Calculated properties

We ran r²SCAN on VNi₈B₂ (space group C2/m, #12) and found that its colour CIELAB (L*) is 84, its colour CIELAB (a*) is 0.00, its colour CIELAB (b*) is 3 and its colour CIELAB (C*) is 3.

When Mg2CuSi2 (space group C2/m) is calculated with r²SCAN, the colour CIELAB (L*) is 75, the colour CIELAB (a*) is 1, the colour CIELAB (b*) is -9 and the colour CIELAB (C*) is 9.

When NbMn4Ru (space group F-43m) is calculated with r²SCAN, the colour CIELAB (L*) is 83, the colour CIELAB (a*) is 0.00, the colour CIELAB (b*) is 2 and the colour CIELAB (C*) is 2.

We ran r²SCAN on Cu₂CdMnS₄ (space group I-42m, #121) and found that its colour CIELAB (L*) is 43, its colour CIELAB (a*) is -4, its colour CIELAB (b*) is -21 and its colour CIELAB (C*) is 22.

When La2Pd3CuZn4 (space group P-4m2) is calculated with r²SCAN, the colour CIELAB (L*) is 82, the colour CIELAB (a*) is -3, the colour CIELAB (b*) is 10 and the colour CIELAB (C*) is 10.

When La₈Sb₃AsTe₄ (space group R-3m, #166) is calculated with r²SCAN+rVV10, the colour CIELAB (L*) is 61, the colour CIELAB (a*) is -2, the colour CIELAB (b*) is -3 and the colour CIELAB (C*) is 3.

We ran r²SCAN on TaOs₃Be₈ (space group P3m1, #156) and found that its colour CIELAB (L*) is 77, its colour CIELAB (a*) is 3, its colour CIELAB (b*) is -4 and its colour CIELAB (C*) is 5.

We ran r²SCAN on CaNi₄As₃ (space group P4/mmm, #123) and found that its colour CIELAB (L*) is 73, its colour CIELAB (a*) is 1, its colour CIELAB (b*) is 4 and its colour CIELAB (C*) is 4.

When Sc₂HfZr₆ (space group C2/m, #12) is calculated with r²SCAN, the colour CIELAB (L*) is 81, the colour CIELAB (a*) is 0.00, the colour CIELAB (b*) is 3 and the colour CIELAB (C*) is 3.

We ran r²SCAN on ThHg3 (space group P63/mmc) and found that its colour CIELAB (L*) is 82, its colour CIELAB (a*) is 1, its colour CIELAB (b*) is 17 and its colour CIELAB (C*) is 17.

When MgPt6Bi (space group P4/mmm) is calculated with r²SCAN, the colour CIELAB (L*) is 82, the colour CIELAB (a*) is 0.00, the colour CIELAB (b*) is -1 and the colour CIELAB (C*) is 1.

When TaO (space group Pm-3m, #221) is calculated with r²SCAN, the colour CIELAB (L*) is 75, the colour CIELAB (a*) is 6, the colour CIELAB (b*) is -6 and the colour CIELAB (C*) is 8.

When Ni₁₁As₈ (space group P4₁2₁2, #92) is calculated with r²SCAN, the colour CIELAB (L*) is 78, the colour CIELAB (a*) is 2, the colour CIELAB (b*) is 7 and the colour CIELAB (C*) is 7.

We ran r²SCAN on Ca₂PtCu₃Ga₄ (space group P-4m2, #115) and found that its colour CIELAB (L*) is 88, its colour CIELAB (a*) is -1, its colour CIELAB (b*) is 7 and its colour CIELAB (C*) is 7.

We ran r²SCAN on La2AgSn3 (space group Fmmm) and found that its colour CIELAB (L*) is 76, its colour CIELAB (a*) is 4, its colour CIELAB (b*) is 2 and its colour CIELAB (C*) is 4.

We ran r²SCAN on VFeRu₂ (space group Fm-3m, #225) and found that its colour CIELAB (L*) is 85, its colour CIELAB (a*) is -3, its colour CIELAB (b*) is 1 and its colour CIELAB (C*) is 3.

When SrIr₃Si₂ (space group P6/mmm, #191) is calculated with r²SCAN, the colour CIELAB (L*) is 81, the colour CIELAB (a*) is -1, the colour CIELAB (b*) is 0.00 and the colour CIELAB (C*) is 1.

We ran r²SCAN on CaPb₃ (space group Pm-3m, #221) and found that its colour CIELAB (L*) is 92, its colour CIELAB (a*) is 1, its colour CIELAB (b*) is 1 and its colour CIELAB (C*) is 2.

We ran r²SCAN on LaCu₂In₂ (space group C2/m, #12) and found that its colour CIELAB (L*) is 80, its colour CIELAB (a*) is -2, its colour CIELAB (b*) is 7 and its colour CIELAB (C*) is 7.

When YSc₃Ag₂ (space group Pmc2₁, #26) is calculated with r²SCAN, the colour CIELAB (L*) is 75, the colour CIELAB (a*) is 2, the colour CIELAB (b*) is 0.00 and the colour CIELAB (C*) is 2.

We ran r²SCAN on Ca₂Ni₃PdSb₄ (space group P-4m2, #115) and found that its colour CIELAB (L*) is 70, its colour CIELAB (a*) is 10, its colour CIELAB (b*) is 6 and its colour CIELAB (C*) is 11.

When Sc6As3P2S (space group C2/m) is calculated with r²SCAN, the colour CIELAB (L*) is 69, the colour CIELAB (a*) is -2, the colour CIELAB (b*) is 3 and the colour CIELAB (C*) is 3.

We ran r²SCAN on Sc₆CoSn₂ (space group P-62m, #189) and found that its colour CIELAB (L*) is 73, its colour CIELAB (a*) is 1, its colour CIELAB (b*) is 3 and its colour CIELAB (C*) is 3.

When W₂Mo (space group C2/m, #12) is calculated with r²SCAN, the colour CIELAB (L*) is 80, the colour CIELAB (a*) is 0.00, the colour CIELAB (b*) is 2 and the colour CIELAB (C*) is 2.